Calculated properties

1. F-adsorbed Al(110) (θ = 17.8 F/nm², initially adsorbate-free surface), reaction F(g) → F(surface), A = 0.90 nm² per surface cell: r²SCAN+rVV10 (remark: this method missed its lab check; a rebuilt layer, which a real surface needn't reach) integral reaction energy at this coverage, averaged from zero coverage -5.72 eV